DFT results

formula; space group; case; theory; calculated lowest direct bandgap [eV]
Cd6S5Se; C222; -; LDA; 0.692
AgFPbTe; P4/nmm, #129; -; evGW@r²SCAN; 1.790
Ga4Al2P3As3; P-4m2; -; r²SCANh; 2.234
BFS; R3m, #160; -; ωB97X; 11.18
BTaO4; I41/amd; -; r2SCAN; 4.074
F₄LaLu₃O₄; Imm2, #44; -; DD-PBE0+SOC; 5.246
CuGa₂LiSe₄; I-4, #82; -0.75% [110] uniaxial strain; HISS; 2.586
CN₂Zn; R-3m, #166; -; HSE06; 4.776
Na₂NbO₄Tl; I-42m, #121; -1% (001) biaxial strain; PBEsol0; 5.365
Be₂Cd₃Se₂Te₃; Imm2, #44; at a pressure of 2 GPa; r²SCAN+D4; 1.407
CH₃Cl; Cmc2₁, #36; at a pressure of 1.5 GPa; HSE06+D3; 7.410
BaCaCdP2; Cmc21; -; GW (G0W0 from r²SCAN); 1.782
Rb3NbSeTe3; R3m; -2.4% biaxial strain in the (0001) plane; GW (G0W0 from r²SCAN); 2.573
AlGaS₂Se; Cm, #8; -2.4% [010] uniaxial strain; HSE06; 3.147
orthorhombic Mo₂O₈Zr; -; +2% [001] uniaxial strain; HSE06; 4.795
BaTiNb2O8; P-3m1; +1.5% uniaxial strain along [11-20]; PBEsol; 2.964
MgAu2S4; I41/a; -; r²SCAN50; 3.504
F₂O₆P₂Ti; P-3m1, #164; -1.5% (0001) biaxial strain; DD-RSH-CAM; 6.894
CFO₃RbSr; P-6m2, #187; -; HSE06; 5.949
CdMg₂O₃; P4₂/mmc, #131; -; HSE06; 2.902
BrIORb₄; I4mm, #107; same cell size and shape as K₄OBrI; HSE06; 1.930
Cl₅Cs₂Tl; I4mm, #107; -; DD-r²SCANH; 5.306
Ag₂GeMgS₄; P-42m, #111; -; HSE06; 1.837
BaSrCa2Sb2O; I4mm; -3.6% biaxial strain in the (001) plane, other dimensions held; r2SCAN; 0.779